Simulation summary

isolated slab of 6 cation layers cleaved from bulk rutile GeO2 (P42/mnm) along the (110) plane, (2×1) surface supercell, unpassivated, 2 La_Ge + 1 V_O per 36 Å², dopants in the central layers by r2SCAN+rVV10 (remark: not checked against measurements) → average effective coordination number (ECN) of lanthanum atoms 6.35, mean distance from La to its bonded neighbours 2.462 angstrom, mean QTAIM charge of La 2.23 e, closest La···La contact distance 3.70 angstrom, minimum La–oxygen vacancy separation 2.86 angstrom, mean per-bond change in bond vector at large distances from the dopants 0.02 angstrom